crystal; space group; theory; mean Bader charge on germanium atoms [e]; mean Bader charge on niobium atoms [e]; mean Bader charge on tellurium atoms [e]
GeNbTe6; C2/m; r²SCAN+rVV10; 0.25; 1.28; -0.26